DFT results

Task: estimate the DFT (r2SCAN) result for the Gd-In-Sn compound Gd6InSn [Fm-3m].
Answer: maximum on-site magnetic moment 7.61 μ_B, μ_0M_s 2.37 T, magnitude of the spin polarisation of the Fermi-level density of states 27 % and energy advantage of parallel spin alignment over the best alternative arrangement 68 meV per magnetic atom

Q: What does r2SCAN+rVV10 give for Ni2FeCl7 (nickel iron chloride) [P1]?
A: The enthalpy of formation is -1.10 eV/atom.

Task: estimate the rev-vdW-DF2 result for PdBrCl [P-1].
Answer: crystallographic density Dx 4.84 g/cm3

Task: estimate the DFT (PBE) result for K2NH5 [Cm].
Answer: net magnetic moment μ 0.00 μB/atom

Task: estimate the the learned potential PET-MAD, at its own relaxed structure and not DFT's result for Y2Be2O5 (yttrium beryllium oxide) [P-1].
Answer: volume after relaxation with a machine-learning potential only 11.20 Å^3/atom, formation energy of the structure optimised solely with a machine-learnt potential -3.330 eV/atom and energy above hull (E_hull) from relaxation with only a machine learning interatomic potential 159 meV/atom

Task: estimate the r2SCAN+rVV10 result for CsInP2 (cesium indium phosphide) [P-421m].
Answer: net magnetic moment μ 0.00 μB/atom

Q: What does PBEsol, quasi-harmonic to first order give for MgPtO3 (magnesium platinum oxide) [R-3]?
A: The mean linear thermal expansivity at 300 K calculated with the PBEsol functional is 6.6 ×10⁻⁶ K⁻¹, the average αL (PBEsol, 300–1000 K) is 8.3 ×10⁻⁶ K⁻¹, the average Grüneisen parameter at 300 K (PBEsol) is 1.13, the (1/a)(da/dT) at 300 K from PBEsol is 6.1 ×10⁻⁶ K⁻¹, the axial thermal expansivity in the b direction at 300 K from DFT-PBEsol is 6.1 ×10⁻⁶ K⁻¹ and the c-axis coefficient of thermal expansion αc at 300 K calculated with PBEsol is 7.5 ×10⁻⁶ K⁻¹.

Q: What does r2SCAN+U give for CaFe2O4 [R3m]?
A: The crystallographic density Dx is 4.23 g/cm3.
In experiments on CaFe2O4 (Pnma), the density is 4.81 g/cm³.

Q: What does DFT (r2SCAN) give for Fe2In2Cr7S16 (iron indium chromium sulfide) [R3m]?
A: The enthalpy of formation is -0.91 eV/atom.

Q: What does DFT (r2SCAN) give for Mn4FeCl10 (manganese iron chloride) [Pnnm]?
A: The crystallographic density Dx is 3.20 g/cm3, the E_compound − E_competing phases is 11 meV/atom and the cohesive energy per atom is 3.54 eV/atom.

Q: What does hybrid DFT (HSE06) give for bixbyite-type samarium sesquioxide?
A: The crystallographic density Dx is 7.11 g/cm3 and the E_compound − E_competing phases is -521 meV/atom.
As measured, it has a density of 7.255 g/cm³ (cubic).

Task: estimate the DFT (r2SCAN) result for NbSCl [P21/m].
Answer: net magnetic moment μ 0.00 μB/atom

Task: estimate the DFT (r2SCAN) result for the Mg-Cu-Al compound MgCuAl2 [Cmcm].
Answer: crystallographic density Dx 3.63 g/cm3, E_compound − E_competing phases -27 meV/atom, cohesive energy per atom 3.39 eV/atom and density of states at the Fermi energy 0.27 per eV per atom

Q: What does r2SCAN+rVV10 give for InVO4 [Cmcm]?
A: The enthalpy of formation is -2.31 eV/atom.

Task: estimate the DFT (r2SCAN) result for the Y-Ni-Pd-In compound Y2NiPd3In2 [P-4m2].
Answer: shear modulus 33.2 GPa and Young modulus 91 GPa

Q: What does r2SCANh give for LiNbN2 (lithium niobium nitride) [Fdd2]?
A: The enthalpy of formation is -1.14 eV/atom.

Q: What does r2SCAN+rVV10 give for K3Sc3Zr2O10 (potassium scandium zirconium oxide) [Ama2]?
A: The mean atomic volume is 15.4 Å^3/atom.

Task: estimate the DFT (r2SCAN) result for BaSrRhH5 (barium strontium rhodium hydride) [P4/nmm].
Answer: mean atomic volume 15.1 Å^3/atom

Task: estimate the DFT (r2SCAN) result for LiAlVO3 (lithium aluminum vanadium oxide) [C2/m].
Answer: mean atomic volume 8.5 Å^3/atom

Task: estimate the DFT (PBE) result for Cu2InGaS4 [I-4].
Answer: crystallographic density Dx 4.46 g/cm3, E_compound − E_competing phases 4 meV/atom and cohesive energy per atom 3.56 eV/atom

Q: What does DFT (r2SCAN) give for the Lu-Au-Al compound Lu2Au2Al [P4/mbm]?
A: The net magnetic moment μ is 0.00 μB/atom.

Task: estimate the DFT (r2SCAN) result for the Fe-Pt compound Fe3Pt [Pm-3n].
Answer: maximum on-site magnetic moment 3.05 μ_B, μ_0M_s 2.06 T, magnitude of the spin polarisation of the Fermi-level density of states 50 % and energy advantage of parallel spin alignment over the best alternative arrangement 183 meV per magnetic atom
Measurements on Fe3Pt (Cu3Au (L1_2) type, ordered, Pm-3m) find a saturation moment per atom of 2.2 μB (extrapolated to 0 K, magnetization). Measurements on Fe3Pt (ordered fcc, Pm-3m) find an ordered moment of 2.7 μB (for Fe).

Q: What does r2SCAN+U give for NiMn2(BO3)2 [Pnnm] (remark: the magnetic order is undecided)?
A: The maximum on-site magnetic moment is 4.25 μ_B, the μ_0M_s is 0.21 T and the energy advantage of parallel spin alignment over the best alternative arrangement is -18 meV per magnetic atom.

Task: estimate the HSEsol result for CsMgAuSe2 [Cmme].
Answer: theoretical smallest direct gap 2.90 eV, crystallographic density Dx 5.84 g/cm3 and E_compound − E_competing phases -18 meV/atom